When BI₃ adsorbed on hydroxylated α-cristobalite SiO₂(101) with 4.9 single Si–OH groups per nm² (coverage 0.61 × 10¹⁴ cm⁻², molecular state) is calculated with RPBE-D3//r2SCAN+rVV10 (remark: the same calculation in r2SCAN+rVV10 missed its lab check), the adsorption energy E_ads (negative = exothermic) is -0.68 eV.

When TMA on Si(111) terminated by one Cl per top-layer Si atom (coverage 0.87 × 10¹⁴ cm⁻², molecular state) is calculated with RPA@PBEsol//r2SCAN+rVV10 (remark: not checked against measurements; counts from the monomer, though the vapour can be largely dimers; at best metastable, as a reacted form is lower in r2SCAN+rVV10), the adsorption energy E_ads (negative = exothermic) is -0.28 eV.